Computed values

| Compound | Space group | Method | Magnetic moment per atom [μB per atom] |
|---|---|---|---|
| rhombohedral CuIn$_2$WO$_4$ | R3 | DFT (r2SCAN) | 0.00 |